Within ωB97M-V/SMD//B3LYP-D4, the second activated complex formed as water breaks the Al–P bond of AlCl2(H2O)-PH2 (a cluster mimicking AlP) in an aqueous medium (3 further explicit waters, in pure water, hydrolysis; at this point: Al-P breaks) is found to have an Al-P Wiberg bond order (bond to the leaving group) of 0.23, an intrinsic atomic orbital (IAO) charge on the Al center of 1.17 e and a net atomic charge of the leaving P from IAO population analysis of 0.14 e.